Calculated properties

TaRuGe (Ima2)
functional: DFT (r2SCAN)
DOS(E$_{F}$) (with SOC): 0.52 per eV per atom

MnIr$_{3}$ (Pm$\bar{3}$m)
functional: DFT (r2SCAN)
DOS(E$_{F}$) (with SOC): 0.86 per eV per atom
binding energy per atom relative to free atoms (SOC included): 5.83 eV/atom

EuBiVO$_{5}$ (P$\bar{1}$)
functional: DFT (r2SCAN)
DOS(E$_{F}$) (with SOC): 0.67 per eV per atom

LiAc$_{2}$Pt$_{4}$Si$_{3}$ (P$\bar{4}$m2)
functional: DFT (r2SCAN)
DOS(E$_{F}$) (with SOC): 0.50 per eV per atom

La6Pt3Te (P21/m)
functional: DFT (r2SCAN)
DOS(E$_{F}$) (with SOC): 0.89 per eV per atom

Hf$_{3}$Ag (Pm$\bar{3}$n)
functional: DFT (r2SCAN)
DOS(E$_{F}$) (with SOC): 0.96 per eV per atom

BaSr$_{2}$BiO$_{6}$ (P2$_{1}$/c)
functional: DFT (r2SCAN)
DOS(E$_{F}$) (with SOC): 0.29 per eV per atom

CaPtIn$_{2}$ (Cmcm)
functional: DFT (r2SCAN)
DOS(E$_{F}$) (with SOC): 0.40 per eV per atom

NiPt$_{3}$ (R$\bar{3}$m)
functional: DFT (r2SCAN)
DOS(E$_{F}$) (with SOC): 0.76 per eV per atom
binding energy per atom relative to free atoms (SOC included): 5.09 eV/atom

La$_{2}$Pd$_{4}$Pt$_{2}$P (I4/mmm)
functional: DFT (r2SCAN)
DOS(E$_{F}$) (with SOC): 0.29 per eV per atom

Mg$_{2}$RhIr$_{2}$Zn$_{5}$ (P4/mbm)
functional: DFT (r2SCAN)
DOS(E$_{F}$) (with SOC): 0.35 per eV per atom
binding energy per atom relative to free atoms (SOC included): 3.18 eV/atom

Sc$_{10}$Bi$_{3}$Te$_{3}$ (P$\bar{6}$2m)
functional: DFT (r2SCAN)
DOS(E$_{F}$) (with SOC): 0.50 per eV per atom

HfPtZn$_{11}$ (C2/m)
functional: DFT (r2SCAN)
DOS(E$_{F}$) (with SOC): 0.27 per eV per atom
binding energy per atom relative to free atoms (SOC included): 2.31 eV/atom

Pd$_{8}$Au$_{2}$Al (C2/m)
functional: DFT (r2SCAN)
DOS(E$_{F}$) (with SOC): 0.84 per eV per atom

Au$_{5}$Zn$_{6}$ (Immm)
functional: DFT (r2SCAN)
DOS(E$_{F}$) (with SOC): 0.27 per eV per atom

Sr$_{2}$Sc$_{2}$Bi$_{2}$P (I4/mmm)
functional: r²SCAN+rVV10
DOS(E$_{F}$) (with SOC): 0.70 per eV per atom

Hf$_{4}$Zr$_{3}$Ti (Pmm2)
functional: DFT (r2SCAN)
DOS(E$_{F}$) (with SOC): 0.98 per eV per atom
binding energy per atom relative to free atoms (SOC included): 5.66 eV/atom

Ba$_{5}$Pd$_{2}$Sn (I4/mcm)
functional: DFT (r2SCAN)
DOS(E$_{F}$) (with SOC): 0.79 per eV per atom

Sr$_{3}$GaSn$_{3}$ (C2/m)
functional: DFT (r2SCAN)
DOS(E$_{F}$) (with SOC): 0.27 per eV per atom

Pd$_{2}$Pt$_{4}$In$_{2}$B (I4/mmm)
functional: DFT (r2SCAN)
DOS(E$_{F}$) (with SOC): 0.29 per eV per atom

CsInNpSe$_{3}$ (P2$_{1}$/m)
functional: r²SCAN+rVV10
DOS(E$_{F}$) (with SOC): 0.30 per eV per atom

TaIr$_{2}$ (Cmmm)
functional: DFT (r2SCAN)
DOS(E$_{F}$) (with SOC): 0.42 per eV per atom
binding energy per atom relative to free atoms (SOC included): 7.49 eV/atom

Hf$_{6}$MnP$_{2}$ (P$\bar{6}$2m)
functional: DFT (r2SCAN)
DOS(E$_{F}$) (with SOC): 0.52 per eV per atom
binding energy per atom relative to free atoms (SOC included): 5.83 eV/atom

MgHf$_{2}$Rh$_{3}$ (P4/mmm)
functional: DFT (r2SCAN)
DOS(E$_{F}$) (with SOC): 0.48 per eV per atom
binding energy per atom relative to free atoms (SOC included): 5.82 eV/atom